DFT results

Task: estimate the r2SCAN meta-GGA result for neutral Cu<sub>i</sub> in CdHgS<sub>2</sub> [No. 122] (supercell of 32 atoms).
Answer: computed widest gap near the Fermi level 0.816 eV and computed gap between filled and empty levels 0.000 eV

Q: What does PET-OMat-S (machine-learned potential) give for As substituting for Si (site 2 of 2) in Pt4Ni2GeSi2 [Pm] (1 in 8)?
A: The substitution energy is 1.74 eV.

Task: estimate the HSE06 hybrid DFT result for In1 La1 Se1 Te2 Zn1 [Pm, No. 6].
Answer: density 5.202 g/cm³, mean distance to the nearest neighbour 2.862 Å, lattice constant a 9.621 Å, lattice constant b 4.402 Å, lattice constant c 10.20 Å and β of the conventional cell 105.2 °

Task: estimate the SevenNet-l3i5 (machine-learned potential) result for the (110) surface of Sr3In2As4 [C2/m] (12.1 Å film).
Answer: surface energy 0.51 J/m2

Q: What does r2SCAN meta-GGA give for the (11-20) surface of HfZrCS [R3m] (6.7 Å film)?
A: The surface energy is 2.42 J/m2.

Q: What does PET-MAD-S 1.6 (machine-learned potential) give for a neutral K-on-Cs antisite in CsKCdSn [Amm2] (32-atom cell, from the pure elements)?
A: The formation energy is -0.01 eV.

Task: estimate the SevenNet-l3i5 (machine-learned potential) result for Fe<sub>3</sub>GaSi<sub>2</sub> [No. 191].
Answer: formation energy -0.39 eV/atom

Task: estimate the GGA-PBEsol result for a (10-10) surface slab of Zr<sub>2</sub>NiZn<sub>3</sub> (with a thickness of about 9 Å, orientation given in the ordered crystal's own axes).
Answer: lattice constant a 5.082 Å, lattice constant b 8.211 Å, mean distance to the nearest neighbour 2.637 Å and height between the outermost atoms 7.414 Å

Q: What does r2SCAN meta-GGA give for Fr<sub>3</sub>HF<sub>2</sub> [No. 164]?
A: The electron effective mass is 0.39 m_e.

Q: What does GGA-PBEsol give for the (11-20) IrNiSi<sub>4</sub> surface [No. 166] (film thickness 7.8 Å)?
A: The density of states within about 0.2 eV of the Fermi level is 0.403 states/eV per atom.

Task: estimate the rSCAN result for the (11-20) surface of KLiPdCl6 [P312] (9.4 Å film) (remark: doubtful: it includes the strain energy of another functional's geometry).
Answer: surface energy 0.39 J/m2

Task: estimate the PET-OMat-S (machine-learned potential) result for Al<sub>2</sub>Mo<sub>5</sub> [No. 166].
Answer: bulk modulus 186 GPa

Q: What does HSE06 hybrid DFT give for Ba<sub>2</sub>InO<sub>3</sub>Cl [No. 129]?
A: The computed smallest direct gap is 4.153 eV.

Task: estimate the r2SCAN-L result for In<sub>Al</sub> (site 1 of 3) in Cu<sub>4</sub>ZnAl<sub>3</sub> [No. 51] (sublattice concentration 1/12).
Answer: density of states within about 0.4 eV of the Fermi level 0.212 states/eV per atom

Task: estimate the HSE06 hybrid DFT result for the (001) BiGaO<sub>3</sub> surface [No. 14] (film thickness 11.3 Å).
Answer: computed smallest direct gap 4.304 eV

Task: estimate the GGA-PBEsol result for neutral Vac<sub>F</sub> (site 2 of 3) in MoMnF<sub>5</sub> [No. 15] (supercell of 28 atoms).
Answer: mean outward shift of the defect site's first shell of neighbours -0.729 Å and largest shift of a host atom 1.021 Å